DFT results

PBEsol ΔSCF on r²SCAN+rVV10 geometries run on α-cristobalite SiO2(101) surface with 4.9 Si-CH3 groups per nm², Cl atom (bonded to C of the surface) of reacted Cl2 (split into CH3Cl (with CH3 from the slab, with no bond to the surface) and Cl (on Si)), 0.61 nm⁻² coverage (remark: not checked against measurements; other products may be lower) finished: BE(Cl 2p3/2) − BE(Cl 2p3/2, Cl bonded to Cl in Cl2 gas) = -2.77 eV
r²SCAN ΔSCF on r²SCAN+rVV10 geometries run on pristine NiAl(110), Cl atom (bonded to Al of the surface; one of 2 alike) of reacted SnCl4 (split into Cl3Sn (on Al and Ni) and Cl (on Al and Ni)), 1.08 nm⁻² coverage (remark: not checked against measurements; other products may be lower) finished: Cl 2p3/2 core-electron binding energy shift (ΔCEBE) relative to Cl bound to Sn in an isolated SnCl4 molecule once the adsorbate-free substrate's work function is added = -3.36 eV, Cl 2p3/2 XPS shift due to initial-state effects, relative to Sn-bound Cl in SnCl4 vapor, after adding the work function of the surface without adsorbate = -0.82 eV, core-hole screening part of the Cl 2p3/2 CLS relative to Cl bonded to Sn in an isolated SnCl4 molecule, with the pre-adsorption surface work function added to the binding energy = -2.54 eV
RPBE ΔSCF on r²SCAN+rVV10 geometries run on clean Al(111) surface, Cl atom (in ClH2Si; bonded to Si, and to Al of the surface) of reacted SiH2Cl2 (split into ClH2Si (on Al) and Cl (on Al)), 0.91 nm⁻² coverage (remark: not checked against measurements; other products may be lower) finished: Cl 2p3/2 core-electron binding energy shift (ΔCEBE) relative to Cl bound to Si in an isolated SiH2Cl2 molecule once the adsorbate-free substrate's work function is added = -3.06 eV
r²SCAN ΔSCF on r²SCAN+rVV10 geometries run on (0001) face of beta-Si3N4 bearing 6.0 NH2 and 6.0 NH species per square nanometre, Cl atom (in Cl2H2NSi; bonded to Si; one of 2 alike) of the adsorbed product of the step N-SiCl3* + NH3 → N-SiCl2(NH2)* + HCl (earlier: SiCl4 binds at N-H and loses Cl as HCl), 0.67 nm⁻² coverage (remark: not checked against measurements; the product may have lower forms) finished: Cl 2p3/2 core-electron binding energy shift (ΔCEBE) relative to Cl bound to Si in an isolated SiCl4 molecule = -2.86 eV, initial-state contribution to the Cl 2p3/2 core-level shift relative to Cl bonded to Si in gas-phase SiCl4 = -1.87 eV, final-state relaxation contribution to the Cl 2p3/2 chemical shift from chlorine bonded to silicon in the free SiCl4 molecule = -0.99 eV
r²SCAN ΔSCF on r²SCAN+rVV10 geometries run on bare a-Al2O3 surface, Cl atom (in Cl3Ti; bonded to Ti; Cl-Ti 2.17 Å) of reacted TiCl4 (split into Cl3Ti (on Al and O) and Cl (on Al)), 0.90 nm⁻² coverage (remark: not checked against measurements; one small patch, and a learned potential made the glass; other products may be lower) finished: Cl 2p3/2 core-electron binding energy shift (ΔCEBE) relative to Cl bound to Ti in an isolated TiCl4 molecule = -0.73 eV, initial-state contribution to the Cl 2p3/2 core-level shift relative to Cl bonded to Ti in gas-phase TiCl4 = 0.14 eV, final-state relaxation contribution to the Cl 2p3/2 chemical shift from chlorine bonded to titanium in the free TiCl4 molecule = -0.87 eV
r²SCAN ΔSCF on r²SCAN+rVV10 geometries run on bare a-InGaZnO4 surface, Cl atom (bonded to Ti, and to Ga of the surface) of intact adsorbed TiCl4, 0.86 nm⁻² coverage (remark: not checked against measurements; one small patch, and a learned potential made the glass) finished: Cl 2p3/2 core-electron binding energy shift (ΔCEBE) relative to Cl bound to Ti in an isolated TiCl4 molecule = -1.29 eV, initial-state contribution to the Cl 2p3/2 core-level shift relative to Cl bonded to Ti in gas-phase TiCl4 = -0.03 eV, final-state relaxation contribution to the Cl 2p3/2 chemical shift from chlorine bonded to titanium in the free TiCl4 molecule = -1.26 eV
PBEsol ΔSCF on r²SCAN+rVV10 geometries run on Mo(110), with half a layer of O in threefold hollows (2×1), Cl atom (bonded to Ta; Cl-Ta 2.30 Å) of intact adsorbed TaCl5, coverage 0.89 per nm² (remark: not checked against measurements; at best metastable, as a reacted form is lower; a charge-transfer final state, so the main line may lie higher) finished: ΔEB(Cl 2p3/2) vs. TaCl5(g) (Cl bound to Ta, 2.27 Å from its heavy neighbor) after adding the work function Φ of the adsorbate-free surface = -2.34 eV
HSE06 ΔSCF on r²SCAN+rVV10 geometries run on HfO2(-111) (monoclinic, hydroxylated, 2.3 terminal OH nm⁻² + 2.3 bridging OH nm⁻²), Cl atom (in Cl3Hf; bonded to Hf, and to Hf of the surface; Cl-Hf 2.58 Å, Cl-surface Hf 2.73 Å) of the adsorbed product of the step O-H* + HfCl4 → O-HfCl3* + HCl, 0.76 nm⁻² coverage (remark: not checked against measurements; the product may have lower forms) finished: Cl 2p3/2 core-electron binding energy shift (ΔCEBE) relative to Cl bound to Hf in an isolated HfCl4 molecule = -2.56 eV
PBEsol ΔSCF on r²SCAN+rVV10 geometries run on clean (010) face of orthorhombic NiSi (Pnma, shortest axis b), Cl atom (bonded to Si of the surface; one of 2 alike) of reacted WCl6 (split into Cl4W (on Ni and Si) and 2 × Cl (on Si)), 0.89 nm⁻² coverage (remark: not checked against measurements; the thin slab distorts; the surface is metastable, as it has a lower form; other products may be lower) finished: Cl 2p3/2 core-electron binding energy shift (ΔCEBE) relative to Cl bound to W in an isolated WCl6 molecule once the adsorbate-free substrate's work function is added = -2.39 eV
RPBE ΔSCF on r²SCAN+rVV10 geometries run on Ru(0001) with 1 ML of H in fcc sites, Cl atom (bonded to 3 Ru of the surface) of adsorbed atomic Cl, 0.99 nm⁻² coverage (remark: not checked against measurements) finished: Cl 2p3/2 core-electron binding energy shift (ΔCEBE) relative to Cl bound to H in an isolated HCl molecule once the adsorbate-free substrate's work function is added = -4.09 eV
r²SCAN ΔSCF on r²SCAN+rVV10 geometries run on (111)-oriented CoSi2 with a bare surface ending in the atomic planes Si, Co, Si, Cl atom (in Cl2W; bonded to W) of reacted WCl5 (split into Cl2W (on Co and Si), 2 × Cl (on Si) and Cl (on Co and Si)), 0.91 nm⁻² coverage (remark: not checked against measurements; other products may be lower) finished: Cl 2p3/2 core-electron binding energy shift (ΔCEBE) relative to Cl bound to H in an isolated HCl molecule once the adsorbate-free substrate's work function is added = -4.15 eV, Cl 2p3/2 XPS shift due to initial-state effects, relative to H-bound Cl in HCl vapor, after adding the work function of the surface without adsorbate = -0.21 eV, core-hole screening part of the Cl 2p3/2 CLS relative to Cl bonded to H in an isolated HCl molecule, with the pre-adsorption surface work function added to the binding energy = -3.94 eV
HSE06 ΔSCF on r²SCAN+rVV10 geometries run on bare AlN(10-10), Cl atom (bonded to 2 Al of the surface) of reacted AlCl3 (split into AlCl2 (on Al and N) and Cl (on Al)), coverage 1.08 per nm² (remark: not checked against measurements; other products may be lower) finished: Cl 2p3/2 core-electron binding energy shift (ΔCEBE) relative to Cl bound to Al in an isolated AlCl3 molecule = -2.79 eV
RPBE ΔSCF on r²SCAN+rVV10 geometries run on clean W(110) surface, Cl atom (in Cl2HSi; bonded to Si) of reacted SiHCl3 (split into Cl2HSi (on W) and Cl (on W)), 0.88 nm⁻² coverage (remark: not checked against measurements; other products may be lower) finished: Cl 2p3/2 core-electron binding energy shift (ΔCEBE) relative to Cl bound to Si in an isolated SiHCl3 molecule once the adsorbate-free substrate's work function is added = -2.80 eV
r²SCAN ΔSCF on r²SCAN+rVV10 geometries run on clean Rh(111) surface, Cl atom (in Cl4Mo; bonded to Mo, and to 2 Rh of the surface; one of 2 alike) of the adsorbed product of the step MoCl5 → MoCl4* + Cl*, 1.01 nm⁻² coverage (remark: not checked against measurements; the product may have lower forms) finished: Cl 2p3/2 core-electron binding energy shift (ΔCEBE) relative to Cl bound to H in an isolated HCl molecule once the adsorbate-free substrate's work function is added = -3.67 eV, Cl 2p3/2 XPS shift due to initial-state effects, relative to H-bound Cl in HCl vapor, after adding the work function of the surface without adsorbate = 0.81 eV, core-hole screening part of the Cl 2p3/2 CLS relative to Cl bonded to H in an isolated HCl molecule, with the pre-adsorption surface work function added to the binding energy = -4.48 eV
RPBE ΔSCF on r²SCAN+rVV10 geometries run on pristine RuAl(110), Cl atom (in Cl2Si; bonded to Si) of reacted SiCl4 (split into Cl2Si (on Ru) and 2 × Cl (on Al and Ru)), 1.00 nm⁻² coverage (remark: not checked against measurements; other products may be lower) finished: Cl 2p3/2 core-electron binding energy shift (ΔCEBE) relative to Cl bound to Si in an isolated SiCl4 molecule once the adsorbate-free substrate's work function is added = -2.78 eV
RPBE ΔSCF on r²SCAN+rVV10 geometries run on bare Cu(111), Cl atom (bonded to 3 Cu of the surface) of the adsorbed product of the step SiH2Cl2 → SiH2Cl* + Cl*, coverage 1.14 per nm² (remark: not checked against measurements; the product may have lower forms) finished: Cl 2p3/2 core-electron binding energy shift (ΔCEBE) relative to Cl bound to Si in an isolated SiH2Cl2 molecule once the adsorbate-free substrate's work function is added = -3.38 eV